A self-trapped electron polaron in NaCl-type SrTe was studied in r2SCAN+rVV10 (remark: no self-trapped carrier was found), where its trapping energy equals 0.00 eV.